First-principles data

DFT (r2SCAN) gives orthorhombic ZrCo<sub>6</sub>Zn<sub>6</sub> [#71] a magnetization M of 0.73 μB/atom.